Calculated properties

single P dopant replacing a host atom 1.9 Å under the Pd(100) surface, optimized geometry has P off its nominal site | BEEF-vdW on rescaled rev-vdW-DF2 geometries (remark: the same calculation in rev-vdW-DF2 missed its lab check on pure metals) | P-on-Pd defect formation energy E_f (chemical potentials: gas-phase PH₃ − 3/2 H₂ for P, elemental solid for Pd) -1.40 eV | segregation energy E_seg with respect to the same type of site at a depth of 3.9 Å (negative if this site is favoured) -0.35 eV
single Br dopant replacing a host atom 4.6 Å under the Mo(100) surface | RPBE on rescaled rev-vdW-DF2 geometries (remark: the same calculation in rev-vdW-DF2 missed its lab check on pure metals) | Br_Mo defect formation energy with chemical potentials fixed by gas-phase HBr minus ½ H₂ for Br and the elemental solid for Mo 4.61 eV
one arsenic atom incorporated substitutionally on the silicon sublattice of TiSi₂ (C54 phase) 0.5 Å below the Si/Ti-terminated (131) surface, shortest axis a, longest axis c | rev-vdW-DF2 (remark: this method missed its lab check on pure metals) | As-on-Si defect formation energy E_f (chemical potentials: gas-phase AsH₃ − 3/2 H₂ for As, elemental solid for Si) -1.21 eV | segregation energy E_seg with respect to the same type of site at a depth of 4.6 Å (negative if this site is favoured) -0.33 eV
I substituting for one Al atom at a depth of 4.2 Å in Al/Ni-terminated NiAl(110) | rev-vdW-DF2 (remark: this method missed its lab check on pure metals) | I_Al defect formation energy with chemical potentials fixed by gas-phase HI minus ½ H₂ for I and the elemental solid for Al 4.39 eV
Al/Rh-terminated RhAl(110) with one Rh atom 2.3 Å below the surface replaced by Ga | BEEF-vdW on rescaled rev-vdW-DF2 geometries (remark: the same calculation in rev-vdW-DF2 missed its lab check on pure metals) | Ga-on-Rh defect formation energy E_f (chemical potentials: gas-phase GaH₃ − 3/2 H₂ for Ga, elemental solid for Rh) 0.99 eV | segregation energy E_seg with respect to the same type of site at a depth of 4.3 Å (negative if this site is favoured) -0.71 eV
Ru in place of one Ta atom 4.2 Å below the Si-terminated TaSi2(10-12) surface | RPBE on rescaled rev-vdW-DF2 geometries (remark: the same calculation in rev-vdW-DF2 missed its lab check on pure metals) | Ru-for-Ta substitution energy vs. solid ruthenium and tantalum 0.65 eV
substitutional Ni atom in the top layer of Ru(101̄0) | BEEF-vdW on rescaled rev-vdW-DF2 geometries (remark: the same calculation in rev-vdW-DF2 missed its lab check on pure metals) | substitutional incorporation energy of Ni from its ferromagnetic elemental solid, with the displaced Ru placed in solid Ru -0.33 eV | segregation energy E_seg with respect to the same type of site at a depth of 4.6 Å (negative if this site is favoured) -0.64 eV
Ag in place of one Cu atom 5.4 Å below the Cu(100) surface | r2SCAN+rVV10 on rescaled rev-vdW-DF2 geometries (remark: the same calculation in rev-vdW-DF2 missed its lab check on pure metals) | Ag-for-Cu substitution energy vs. solid silver and copper 0.52 eV
single I dopant replacing a host atom 4.6 Å under the Nb(110) surface | rev-vdW-DF2 (remark: this method missed its lab check on pure metals) | I_Nb defect formation energy with chemical potentials fixed by gas-phase HI minus ½ H₂ for I and the elemental solid for Nb 0.85 eV
H_Si defect in the topmost plane of the Si-terminated (111) surface of CoSi₂, H sits at the side of the vacancy, whose formation is included | BEEF-vdW on rescaled rev-vdW-DF2 geometries (remark: the same calculation in rev-vdW-DF2 missed its lab check on pure metals; the thin clean slab is slightly more stable with its upper planes slid; metastable, as the impurity lies lower away from the site) | substitution energy (H taken from gaseous ½ H2, Si returned to solid Si) 1.37 eV | segregation energy E_seg with respect to the same type of site at a depth of 6.1 Å (negative if this site is favoured) -0.81 eV
single In dopant replacing a host atom 2.2 Å under the Ta(110) surface | RPBE on rescaled rev-vdW-DF2 geometries (remark: the same calculation in rev-vdW-DF2 missed its lab check on pure metals) | In-on-Ta defect formation energy E_f (chemical potentials: gas-phase InH₃ − 3/2 H₂ for In, elemental solid for Ta) -0.85 eV | segregation energy E_seg with respect to the same type of site at a depth of 4.6 Å (negative if this site is favoured) 0.54 eV
substitutional B atom in the top layer of Rh(110), optimized geometry has B off its nominal site | r2SCAN+rVV10 on rescaled rev-vdW-DF2 geometries (remark: the same calculation in rev-vdW-DF2 missed its lab check on pure metals) | B-on-Rh defect formation energy E_f (chemical potentials: gas-phase BH₃ − 3/2 H₂ for B, elemental solid for Rh) -1.48 eV | segregation energy E_seg with respect to the same type of site at a depth of 5.2 Å (negative if this site is favoured) -1.40 eV
hafnium replacing one molybdenum atom 2.4 Å beneath the silicon-terminated (101̄1) face of hexagonal MoSi₂ | RPBE on rescaled rev-vdW-DF2 geometries (remark: the same calculation in rev-vdW-DF2 missed its lab check on pure metals) | Hf-for-Mo substitution energy vs. solid hafnium and molybdenum 0.53 eV | segregation energy E_seg with respect to the same type of site at a depth of 4.6 Å (negative if this site is favoured) 0.21 eV
Sn_Ta in a-Cu₅₀Ta₅₀, sample mean, one value per site | RPBE on r2SCAN geometries (remark: not checked against measurements; a learned potential made the glass; only 2 sites gave a value) | E_sub with μ_Sn and μ_Ta set to the bulk elements 0.17 eV
Si/Ti-terminated TiSi(210) with one Ti atom 5.1 Å below the surface replaced by Al, axes b < c < a | r2SCAN+rVV10 on rescaled rev-vdW-DF2 geometries (remark: the same calculation in rev-vdW-DF2 missed its lab check on pure metals) | Al-for-Ti substitution energy vs. solid aluminum and titanium 2.90 eV
nickel incorporated at one Si lattice site 3.0 Å beneath the NiSi₂(111) surface (Si-terminated) | r2SCAN+rVV10 on rescaled rev-vdW-DF2 geometries (remark: the same calculation in rev-vdW-DF2 missed its lab check on pure metals) | substitutional incorporation energy of Ni from its ferromagnetic elemental solid, with the displaced Si placed in solid Si -0.12 eV | segregation energy E_seg with respect to the same type of site at a depth of 4.6 Å (negative if this site is favoured) 0.22 eV
P substituting for one Ir atom 2.2 Å beneath the stepped Ir(211) surface | BEEF-vdW on rescaled rev-vdW-DF2 geometries (remark: the same calculation in rev-vdW-DF2 missed its lab check on pure metals; metastable, as the impurity lies over 1 eV lower away from the site) | P-on-Ir defect formation energy E_f (chemical potentials: gas-phase PH₃ − 3/2 H₂ for P, elemental solid for Ir) 0.45 eV | segregation energy E_seg with respect to the same type of site at a depth of 4.6 Å (negative if this site is favoured) -0.72 eV
Mo_Ru defect 1.3 Å beneath the Al-terminated (100) surface of RuAl | rev-vdW-DF2 (remark: this method missed its lab check on pure metals) | Mo-for-Ru substitution energy vs. solid molybdenum and ruthenium 1.74 eV | segregation energy E_seg with respect to the same type of site at a depth of 4.3 Å (negative if this site is favoured) 0.67 eV
titanium substituting for a single rhodium atom 3.3 Å beneath the silicon-terminated (011) surface of RhSi in the MnP structure, shortest axis b, longest axis c | rev-vdW-DF2 (remark: this method missed its lab check on pure metals) | Ti-for-Rh substitution energy vs. solid titanium and rhodium 0.80 eV
Si substituting for one Al atom at a depth of 2.2 Å in Al/Ir-terminated IrAl(110) | rev-vdW-DF2 (remark: this method missed its lab check on pure metals) | Si-for-Al substitution energy vs. solid silicon and aluminum 0.62 eV | segregation energy E_seg with respect to the same type of site at a depth of 4.4 Å (negative if this site is favoured) -0.35 eV
Cl_Zr defect 4.6 Å beneath the Si-terminated (021) surface of ZrSi₂, axes c < a < b, Cl relaxes off the site | RPBE on rescaled rev-vdW-DF2 geometries (remark: the same calculation in rev-vdW-DF2 missed its lab check on pure metals) | Cl_Zr defect formation energy with chemical potentials fixed by gas-phase HCl minus ½ H₂ for Cl and the elemental solid for Zr 5.76 eV
Ni/Si-terminated NiSi(111) with one Si atom 4.9 Å below the surface replaced by Ga, shortest axis b, longest axis c | BEEF-vdW on rescaled rev-vdW-DF2 geometries (remark: the same calculation in rev-vdW-DF2 missed its lab check on pure metals) | Ga-on-Si defect formation energy E_f (chemical potentials: gas-phase GaH₃ − 3/2 H₂ for Ga, elemental solid for Si) -1.12 eV
nitrogen incorporated at one Al lattice site 4.0 Å beneath the Al₃Ta(110) surface (Al-terminated), optimized geometry has N off its nominal site | rev-vdW-DF2 (remark: this method missed its lab check on pure metals) | N-on-Al defect formation energy E_f (chemical potentials: gas-phase NH₃ − 3/2 H₂ for N, elemental solid for Al) 1.69 eV
substitutional Zn at a top-layer Al site of the Al-terminated θ-CuAl₂(001) surface | r2SCAN+rVV10 on rescaled rev-vdW-DF2 geometries (remark: the same calculation in rev-vdW-DF2 missed its lab check on pure metals) | Zn-for-Al substitution energy vs. solid zinc and aluminum 0.11 eV | segregation energy E_seg with respect to the same type of site at a depth of 4.7 Å (negative if this site is favoured) -0.18 eV
S substituting for one Co atom at a depth of 0.1 Å in Co/Si-terminated CoSi(100), optimized geometry has S off its nominal site | BEEF-vdW on rescaled rev-vdW-DF2 geometries (remark: the same calculation in rev-vdW-DF2 missed its lab check on pure metals; the clean slab may be magnetic; metastable, as the impurity lies lower away from the site) | E_sub (S vs. H₂S(g) − H₂(g), Co vs. FM solid Co) -0.02 eV
Al/Sc-terminated Al₃Sc(111) with one Sc atom 0.2 Å below the surface replaced by C, optimized geometry has C off its nominal site | RPBE on rescaled rev-vdW-DF2 geometries (remark: the same calculation in rev-vdW-DF2 missed its lab check on pure metals; metastable, as a structure with a displaced host atom lies lower) | energy cost of replacing one scandium atom by carbon, relative to gaseous CH₄ less 2 H₂ and to solid scandium 4.46 eV | segregation energy E_seg with respect to the same type of site at a depth of 4.9 Å (negative if this site is favoured) -0.37 eV
Ta in place of one Si atom 4.1 Å below the Si-terminated NbSi2(10-12) surface | RPBE on rescaled rev-vdW-DF2 geometries (remark: the same calculation in rev-vdW-DF2 missed its lab check on pure metals) | Ta-for-Si substitution energy vs. solid tantalum and silicon 1.77 eV
Sn_Ta in a-TaC, sample mean, one value per site | r2SCAN meta-GGA (remark: not checked against measurements; a learned potential made the glass) | E_sub with μ_Sn and μ_Ta set to the bulk elements 3.91 eV
Ti replacing one Si atom at a depth of 3.1 Å in Ni-terminated δ-Ni₂Si(100), shortest axis b, longest axis c | BEEF-vdW on rescaled rev-vdW-DF2 geometries (remark: the same calculation in rev-vdW-DF2 missed its lab check on pure metals; the clean slab may be magnetic) | Ti-for-Si substitution energy vs. solid titanium and silicon 0.62 eV
Ni on Nb's site in amorphous Ni60Nb40, mean over sites | PBEsol on r2SCAN geometries (remark: not checked against measurements; a learned potential made the glass; only 2 sites gave a value) | E_sub with μ_Ni and μ_Nb set to the bulk elements 0.41 eV
substitutional Cu at the W site 3.1 Å below the Si-terminated (112) surface of tetragonal WSi₂ | r2SCAN+rVV10 on rescaled rev-vdW-DF2 geometries (remark: the same calculation in rev-vdW-DF2 missed its lab check on pure metals) | Cu-for-W substitution energy vs. solid copper and tungsten 2.11 eV | segregation energy E_seg with respect to the same type of site at a depth of 5.1 Å (negative if this site is favoured) -0.51 eV
substitutional Zn at the Ru site 4.2 Å below the Ru/Si-terminated (110) surface of CsCl-type RuSi | r2SCAN+rVV10 on rescaled rev-vdW-DF2 geometries (remark: the same calculation in rev-vdW-DF2 missed its lab check on pure metals) | Zn-for-Ru substitution energy vs. solid zinc and ruthenium 3.10 eV